LiScF4 in R-3m was studied in PBE, where its volume equals 11.5 Å³ per atom.
Within PBEsol, ordered In0.75Ga0.25Te in I-42m is found to have a formation energy of -0.26 eV per atom.
antiperovskite Mn3GaC (ISPIN = 1) was studied in AM05, where its density of states within about 0.4 eV of the Fermi level equals 1.527 states/eV per atom.
Within PBE, Nb3Co3Ge2Si in P-62m ((10-10) in-plane biaxial strain of -1%) is found to have a density of states within about 0.2 eV of the Fermi level of 0.699 states/eV per atom, a spin polarisation near the Fermi level of 7.23 % and a largest spin moment on one atom of 0.500 μB.
Pd2Co7Sn3 in P3m1 was studied in PBEsol, where its density equals 10.15 g/cm³, its mean distance to the nearest neighbour equals 2.497 Å, its lattice constant a equals 4.210 Å, its lattice constant c equals 10.46 Å and its mean distance from the Pd site to its 14 nearest neighbours equals 2.842 Å.
SrTaNO2 in C2/m was studied in PBEsol, where its shortest distance from Ta to another atom equals 1.929 Å.
Within PBE+D3, ordered Cd0.5Hg0.5BeS2 in P3m1 is found to have a mean electron effective mass of 0.19 electron masses.
ordered CdS0.5Se0.5 in Cm (Cm site ordering, fraction of unlike pairs = 44%) was studied in WC, where its computed band gap equals 0.83 eV.
In experiments on unstrained MnP (B31, Pnma), the saturation moment per atom is 0.6 μB (2S per Mn from saturation magnetization). Within r2SCAN, MnP in P63/mmc (at the lattice parameters of MnAs) is found to have a net magnetic moment of 1.60 μB per atom.
ordered Ba0.5Sr0.5SnSe3 in Imm2 was studied in PBEsol, where its computed band gap equals 0.00 eV.
Within HSE06, ordered W0.75Mo0.25O3 in Pmm2 (uniaxially strained by -1.5% along [010]) is found to have a computed smallest direct gap of 1.469 eV.
TiNbC in P3m1 was studied in SevenNet-0 (machine-learned potential), where its bulk modulus equals 169 GPa.
PbSnO2 in P4mm (uniaxially strained by +1% along [110]) was studied in rev-vdW-DF2, where its volume equals 19.1 Å³ per atom.
Ta3SbO10 in Pm (+0.75% uniaxial strain along [010]) was studied in PET-OMat-S+D3(BJ) (machine-learned potential), where its energy relative to the unstrained cell equals 1.344 meV/atom and its uniaxial stress, positive in tension equals 4.326 GPa.
Within rigid-ion Morse (force field), ordered Mg0.5Zn0.5O in Pmn21 ((001) in-plane biaxial strain of +0.8%) is found to have an energy relative to the unstrained cell of 0.642 meV/atom and a mean in-plane stress, positive in tension of 1.047 GPa.
pyrochlore Lu2Ti2O7 in Fd-3m ((001) in-plane biaxial strain of -3%) was studied in PBEsol, where its volume equals 10.6 Å³ per atom.